r²SCAN+rVV10 run on cation–anion codoped Pca2₁ HfO2 (Nb on 3.12% of cation sites, N on 1.56% of anion sites), stress-free, one quasi-random Hf31NbO63N cell finished: average low-frequency dielectric constant at constant strain = 21.6, static relative permittivity ε_r along the long axis a at constant strain = 19.0, low-frequency dielectric constant along [010], clamped cell = 23.4, static dielectric constant parallel to the polarization axis c at constant strain = 22.3
PBEsol run on Ti-doped tetragonal Hf0.5Zr0.5O2 (P42/nmc) with 6.25% of the cation sites substituted, clamped to the polar phase's (111) plane at +2% biaxial strain, in its own lowest orientation, one quasi-random Hf15Zr15Ti2O64 cell (remark: the same calculation in r2SCAN+rVV10 missed its lab check; the tetragonal cell is distorted, and is tetragonal only on average) finished: average low-frequency dielectric constant at constant strain = 44.0, out-of-plane static dielectric constant (constant strain, fourfold axis ~55° from the surface normal) = 32.7, smallest principal component of the clamped static dielectric tensor = 20.4, intermediate principal component of the static permittivity tensor (clamped) = 39.7, largest principal low-frequency dielectric constant, clamped (fixed strain) = 72.0
PBEsol run on t-HfO2:Gd (P42/nmc) with 6.25% Gd on the cation sublattice and 1.56% charge-compensating V_O on the O sublattice, clamped to the polar phase's (001) plane at -1% biaxial strain, in its own lowest orientation, one quasi-random Hf30Gd2O63 cell (remark: the same calculation in r2SCAN+rVV10 missed its lab check; functionals disagree widely) finished: average low-frequency dielectric constant at constant strain = 117.7, out-of-plane static dielectric constant (constant strain, c axis in plane) = 153.5, smallest principal component of the clamped static dielectric tensor = 21.2, intermediate principal component of the static permittivity tensor (clamped) = 53.4, largest principal low-frequency dielectric constant, clamped (fixed strain) = 278.7
r2SCAN run on polar orthorhombic (Pca21) HfO2 with Ba on 3.12% of the cation sites and compensating vacancies on 1.56% of the O sites, (001) film at -2% biaxial strain, one quasi-random Hf31BaO63 cell (remark: not checked against measurements) finished: average low-frequency dielectric constant at constant strain = 20.3, film k value (static, out-of-plane, fixed strain) = 21.9, average ion-clamped dielectric constant ε_∞ = 4.71, static relative permittivity ε_r along the long axis a at constant strain = 18.3, low-frequency dielectric constant along [010], clamped cell = 20.7, static dielectric constant parallel to the polarization axis c at constant strain = 21.9
HSE06 run on C-doped m-HfO2 (P21/c), 3.12 cat% C, stress-free, one quasi-random Hf31CO64 cell finished: average low-frequency dielectric constant at constant strain = 16.4, smallest principal component of the clamped static dielectric tensor = 14.3, intermediate principal component of the static permittivity tensor (clamped) = 16.9, largest principal low-frequency dielectric constant, clamped (fixed strain) = 17.9
r²SCAN+rVV10 run on vacancy-compensated Al-doped Pca2₁ HfO2, Al on 12.5% of cation sites and vacancies on 3.12% of O sites, (111) film at -2% biaxial strain, one quasi-random Hf28Al4O62 cell (remark: not checked against measurements; a more distorted form of the stress-free polar phase is lower) finished: average low-frequency dielectric constant at constant strain = 22.7, film k value (static, out-of-plane, fixed strain) = 25.8, average ion-clamped dielectric constant ε_∞ = 4.53, static relative permittivity ε_r along the long axis a at constant strain = 17.6, low-frequency dielectric constant along [010], clamped cell = 23.0, static dielectric constant parallel to the polarization axis c at constant strain = 27.6
PBEsol run on rutile cell of 8 TiO2 formula units with 2 Ti replaced with La and 1 O atom removed, lowest arrangement found, (110) film clamped to the lattice of SnO2, space group P1, the ideal rutile cell's axes a ≤ b, single domain at 0 K and fixed strain (remark: the same calculation in r2SCAN+rVV10 missed its lab check; the rutile cell is probably only metastable; the rutile cell is partly reconstructed; functionals disagree on how polar it is; for one orientation of the dopants; undoped rutile TiO2 comes out much too soft) finished: Tr(ε_static)/3 = 19.9, out-of-plane static dielectric constant = 15.2, zero-frequency relative permittivity along a = 18.8, total (electronic + ionic) dielectric constant along b = 18.8, static dielectric constant along c = 22.1
r2SCAN run on monoclinic (P21/c) ZrO2 with Ge on 6.25% of the cation sites, clamped to the polar phase's (001) plane at +1% biaxial strain, in its own lowest orientation, one quasi-random Zr30Ge2O64 cell (remark: not checked against measurements) finished: average low-frequency dielectric constant at constant strain = 20.2, static relative permittivity perpendicular to the film, strain fixed, long and twofold axes in-plane = 23.0, average ion-clamped dielectric constant ε_∞ = 4.81, smallest principal component of the clamped static dielectric tensor = 17.2, intermediate principal component of the static permittivity tensor (clamped) = 20.3, largest principal low-frequency dielectric constant, clamped (fixed strain) = 23.0
PBEsol run on vacancy-compensated Ca-doped Pca2₁ ZrO2, Ca on 3.12% of cation sites and vacancies on 1.56% of O sites, (001) film at -3% biaxial strain, one quasi-random Zr31CaO63 cell (remark: not checked against measurements) finished: average low-frequency dielectric constant at constant strain = 24.4, film k value (static, out-of-plane, fixed strain) = 28.2, average ion-clamped dielectric constant ε_∞ = 5.46, static relative permittivity ε_r along the long axis a at constant strain = 20.5, low-frequency dielectric constant along [010], clamped cell = 24.6, static dielectric constant parallel to the polarization axis c at constant strain = 28.2
r2SCAN run on monoclinic P21/c ZrO2 with 3.12% anion-site N doping and 1.56% of O sites vacant for charge compensation, clamped to the polar phase's (111) plane at 0% biaxial strain, in its own lowest orientation, Zr32O61N2 cell (remark: not checked against measurements; the monoclinic phase is strongly distorted) finished: average low-frequency dielectric constant at constant strain = 26.9, static relative permittivity perpendicular to the film, strain fixed, long axis ~55° and twofold axis ~55° from the normal, normal in its acute angle = 24.9, average ion-clamped dielectric constant ε_∞ = 4.94, smallest principal component of the clamped static dielectric tensor = 18.1, intermediate principal component of the static permittivity tensor (clamped) = 26.5, largest principal low-frequency dielectric constant, clamped (fixed strain) = 36.0
PBEsol run on Ruddlesden-Popper Sr3Ti2O7 with 1 La for Sr and 1 Sc for Ti in 2 formula units, lowest arrangement found, stress-free, space group P1, the ideal Ruddlesden-Popper cell's axes a ≤ b, single domain at 0 K and fixed strain (remark: the same calculation in r2SCAN+rVV10 missed its lab check; the cell is polar, so this may be a frozen ferroelectric's response) finished: Tr(ε_static)/3 = 59.8, zero-frequency relative permittivity along a = 98.1, total (electronic + ionic) dielectric constant along b = 56.2, static dielectric constant along c = 25.0
r²SCAN+rVV10 run on t-Hf0.5Zr0.5O2:Ga (P42/nmc) with 6.25% Ga on the cation sublattice and 1.56% charge-compensating V_O on the O sublattice, stress-free, one quasi-random Hf15Zr15Ga2O63 cell (remark: this method missed its lab check; linear only in small fields) finished: average low-frequency dielectric constant at constant strain = 54.2, smallest principal component of the clamped static dielectric tensor = 18.7, intermediate principal component of the static permittivity tensor (clamped) = 61.0, largest principal low-frequency dielectric constant, clamped (fixed strain) = 83.0
r2SCAN run on vacancy-compensated Sr-doped Pca2₁ HfO2, Sr on 6.25% of cation sites and vacancies on 3.12% of O sites, (111) film at +2% biaxial strain, one quasi-random Hf30Sr2O62 cell (remark: not checked against measurements; the polar phase is strongly distorted) finished: average low-frequency dielectric constant at constant strain = 27.7, film k value (static, out-of-plane, fixed strain) = 27.3, average ion-clamped dielectric constant ε_∞ = 4.57, static relative permittivity ε_r along the long axis a at constant strain = 21.8, low-frequency dielectric constant along [010], clamped cell = 27.2, static dielectric constant parallel to the polarization axis c at constant strain = 34.1
r²SCAN+rVV10 with PBEsol's Born charges and ε∞ run on rutile cell of 8 TiO2 formula units in which 2 Sc and 2 Sb occupy Ti sites, lowest arrangement found, stress-free, space group C2/m, the ideal rutile cell's axes a ≤ b, single domain at 0 K and fixed strain (remark: this method missed its lab check; undoped rutile TiO2 comes out much too soft) finished: Tr(ε_static)/3 = 42.1, zero-frequency relative permittivity along a = 47.1, total (electronic + ionic) dielectric constant along b = 47.1, static dielectric constant along c = 32.1
LDA run on Si-doped monoclinic Hf0.5Zr0.5O2 (P21/c) with 3.12% of cation sites doped and uncompensated O vacancies on 3.12% of O sites, stress-free, one quasi-random Zr16Hf15SiO62 cell (remark: not checked against measurements) finished: average low-frequency dielectric constant at constant strain = 19.7, average ion-clamped dielectric constant ε_∞ = 5.74, smallest principal component of the clamped static dielectric tensor = 14.9, intermediate principal component of the static permittivity tensor (clamped) = 20.8, largest principal low-frequency dielectric constant, clamped (fixed strain) = 23.2
r²SCAN+rVV10 with PBEsol's Born charges and ε∞ run on rutile cell of 8 TiO2 formula units with 2 Ti replaced with Al and 1 O atom removed, lowest arrangement found, (101) film clamped to the lattice of SnO2, space group P1, the ideal rutile cell's axes, single domain at 0 K and fixed strain (remark: this method missed its lab check; the cell is polar, so this may be a frozen ferroelectric's response; undoped rutile TiO2 comes out much too soft) finished: Tr(ε_static)/3 = 63.0, out-of-plane static dielectric constant = 74.6, zero-frequency relative permittivity along a = 36.1, total (electronic + ionic) dielectric constant along b = 40.2, static dielectric constant along c = 113
r2SCAN run on tetragonal (P42/nmc) ZrO2 with In on 12.5% of the cation sites and Nb on 12.5% of the cation sites, stress-free, one quasi-random Zr24In4Nb4O64 cell (remark: the same calculation in r2SCAN+rVV10 missed its lab check; functionals disagree widely) finished: average low-frequency dielectric constant at constant strain = 71.5, smallest principal component of the clamped static dielectric tensor = 18.4, intermediate principal component of the static permittivity tensor (clamped) = 73.3, largest principal low-frequency dielectric constant, clamped (fixed strain) = 122.7
r2SCAN run on polar orthorhombic ZrO2 whose cation sites are 3.12% Y and 3.12% Sc, with 1.56% of the O sites vacant to compensate, stress-free, one quasi-random Zr30YScO63 cell finished: average low-frequency dielectric constant at constant strain = 25.6, static relative permittivity ε_r along the long axis a at constant strain = 21.6, low-frequency dielectric constant along [010], clamped cell = 27.2, static dielectric constant parallel to the polarization axis c at constant strain = 28.0
r²SCAN+rVV10 run on Zr:HfO2 (monoclinic P21/c, 75% cation substitution, adjacent cation planes ⊥ polar-phase a axis filled in sequence), stress-free, Zr24Hf8O64 cell finished: average low-frequency dielectric constant at constant strain = 19.2, smallest principal component of the clamped static dielectric tensor = 15.6, intermediate principal component of the static permittivity tensor (clamped) = 20.1, largest principal low-frequency dielectric constant, clamped (fixed strain) = 21.8
r2SCAN run on tetragonal (P42/nmc) Hf0.5Zr0.5O2 with uncompensated O vacancies on 1.56% of the O sites, clamped to the polar phase's (111) plane at +2% biaxial strain, in its own lowest orientation, one quasi-random Hf16Zr16O63 cell (remark: the same calculation in r2SCAN+rVV10 missed its lab check; the tetragonal cell is distorted, and is tetragonal only on average) finished: average low-frequency dielectric constant at constant strain = 40.1, out-of-plane static dielectric constant (constant strain, fourfold axis ~55° from the surface normal) = 30.2, smallest principal component of the clamped static dielectric tensor = 17.5, intermediate principal component of the static permittivity tensor (clamped) = 37.8, largest principal low-frequency dielectric constant, clamped (fixed strain) = 65.1
PBEsol run on t-HfO2:Ca (P42/nmc) with 3.12% Ca on the cation sublattice and 1.56% charge-compensating V_O on the O sublattice, clamped to the polar phase's (001) plane at -2% biaxial strain, in its own lowest orientation, one quasi-random Hf31CaO63 cell (remark: the same calculation in r2SCAN+rVV10 missed its lab check) finished: average low-frequency dielectric constant at constant strain = 50.9, out-of-plane static dielectric constant (constant strain, c axis in plane) = 74.7, smallest principal component of the clamped static dielectric tensor = 19.6, intermediate principal component of the static permittivity tensor (clamped) = 57.5, largest principal low-frequency dielectric constant, clamped (fixed strain) = 75.7
PBEsol run on Ga-doped monoclinic ZrO2 (P21/c) with Ga on 6.25% of cation sites and charge-compensating vacancies on 1.56% of O sites, clamped to the polar phase's (111) plane at +2% biaxial strain, in its own lowest orientation, one quasi-random Zr30Ga2O63 cell (remark: not checked against measurements; functionals disagree widely) finished: average low-frequency dielectric constant at constant strain = 23.3, clamped static out-of-plane κ for a long axis about 55° and a 2-fold axis about 55° to the film normal, the normal lying in the obtuse angle = 23.7, smallest principal component of the clamped static dielectric tensor = 20.6, intermediate principal component of the static permittivity tensor (clamped) = 22.9, largest principal low-frequency dielectric constant, clamped (fixed strain) = 26.3
r²SCAN+rVV10 run on monoclinic (P21/c) ZrO2 with Sr on 6.25% of the cation sites and compensating vacancies on 3.12% of the O sites, with the dopants filling adjacent cation planes in turn, normal to the polar phase's b axis, stress-free, Zr30Sr2O62 cell finished: average low-frequency dielectric constant at constant strain = 20.0, smallest principal component of the clamped static dielectric tensor = 16.7, intermediate principal component of the static permittivity tensor (clamped) = 21.2, largest principal low-frequency dielectric constant, clamped (fixed strain) = 22.1
r2SCAN run on Y-doped monoclinic ZrO2 (P21/c) with Y on 6.25% of cation sites and charge-compensating vacancies on 1.56% of O sites, clamped to the polar phase's (001) plane at -2% biaxial strain, in its own lowest orientation, one quasi-random Zr30Y2O63 cell (remark: not checked against measurements) finished: average low-frequency dielectric constant at constant strain = 18.7, out-of-plane static dielectric constant (constant strain, long axis parallel to the film normal, twofold axis perpendicular to it) = 16.3, average ion-clamped dielectric constant ε_∞ = 4.78, smallest principal component of the clamped static dielectric tensor = 16.0, intermediate principal component of the static permittivity tensor (clamped) = 19.7, largest principal low-frequency dielectric constant, clamped (fixed strain) = 20.5